monoclinic zirconium oxide (space group P21/c, #14), Cl substitutional on O paired with a La substitutional on Zr, charge +2, on the O site with 3 Zr at 2.05 to 2.16 Å, atom: Cl with 2 O at 1.81 to 2.05 Å, 3 Zr at 2.51 to 3.23 Å and 1 La at 2.85 Å, part of the defect; r2SCAN ΔSCF (remark: such values missed their lab check, which had only other elements); Cl 2p core-level binding energy shift relative to substitutional Cl on the O site in charge state +1 2.02 eV; Cl 2p initial-state CLS vs. Cl_O (q = +1) 2.53 eV; core-hole screening contribution to the Cl 2p binding-energy shift with respect to substitutional Cl_O with charge +1 -0.51 eV
α-aluminium oxide (space group R-3c, #167), C substitutional on Al paired with a Cl substitutional on O, charge 0, atom: Cl with 1 C at 2.01 Å and 3 Al at 2.18 to 2.37 Å, part of the defect; HSE06 ΔSCF on r2SCAN geometries (remark: such values missed their lab check, which had only other elements); Cl 2p core-level binding energy shift relative to substitutional Cl on the O site in charge state +1 -0.97 eV
zinc blende cadmium(II) telluride, Cl substitutional on Te paired with a missing Cd atom, charge -1, atom: Cl with 3 Cd at 2.74 Å, part of the defect; PBEsol ΔSCF on r2SCAN geometries (remark: such values missed their lab check, which had only other elements); Cl 2p core-level binding energy shift relative to substitutional Cl on the Te site in charge state +1 -0.47 eV